DFT results

Crystal  Case  Method  Remark  Activation energy for migration of the Al–vacancy pair on Ir sites along [-101] [eV]  Activation energy for migration of the Al–vacancy pair on Ir sites along [1-21] [eV]
aluminum diffusion along the coincidence-site-lattice interface between iridium (111) and titanium-terminated TiN(111)  16:13 heterointerface supercell, azimuthal angle 13.9°, misfit strain of 0.8% and 0.8% accommodated in TiN  RPBE  the same calculation in r2SCAN missed its lab check; an idealized interface; metastable, as the host can rebuild around the defect  2.45  2.45